Calculated properties

We ran DFT (r2SCAN) on the (107) surface of Ta5Ga2N (I4/mmm) and found that its surface energy is 1.86 J/m².
We ran DFT (r2SCAN) on a (10-16)-oriented GaW2Zr4B10 surface (P-6m2) and found that its surface energy is 2.61 J/m².
We ran DFT (r2SCAN) on a (0001)-oriented AlBeCuSi2S7 surface (P6_1) (remark: may be polar) and found that its surface energy is 0.56 J/m².
We ran DFT (r2SCAN) on the (110) surface of Hf7ZrO16 (P-42m) and found that its surface energy is 1.15 J/m².
We ran DFT (r2SCAN) on the (110) surface of ZnCr5Se8 (F-43m) and found that its surface energy is 0.74 J/m².
When a (111)-oriented Be2RuNi2Tm surface (Cmmm) (NM calculation) is calculated with DFT-LDA, the surface energy is 2.59 J/m².
We ran DFT (r2SCAN) on a (10-12)-oriented Ga3AgLu2 surface (P3m1) and found that its surface energy is 1.23 J/m².
We ran DFT (r2SCAN) on the (111) surface of PaN (Fm-3m) and found that its surface energy is 2.23 J/m².
When the (113) surface of Hf2Ta4N3 (P42/mnm) is calculated with DFT (r2SCAN), the surface energy is 2.27 J/m².
When a (210)-oriented In5Zn2Mg3N5S5 surface (Pmc2_1) is calculated with DFT (r2SCAN), the surface energy is 0.90 J/m².
We ran DFT (r2SCAN) on the (111) surface of CoNi (Pmma) and found that its surface energy is 2.52 J/m².
When the (131) surface of ZrNi2Be3 (Cmmm) (no spin) is calculated with DFT (r2SCAN), the surface energy is 2.36 J/m².
When a (100)-oriented Zn13Cd3O2S14 surface (P-4m2) is calculated with DFT (r2SCAN), the surface energy is 0.57 J/m².
When a (112)-oriented Hf2SiB surface (I4_1md) is calculated with DFT (r2SCAN), the surface energy is 2.09 J/m².
When a (111)-oriented B2 RhY surface (Pm-3m) is calculated with DFT (r2SCAN), the surface energy is 1.52 J/m².
We ran DFT (r2SCAN) on a (103)-oriented Co2ZrSi2 surface (I4/mmm) (NM calculation) and found that its surface energy is 2.18 J/m².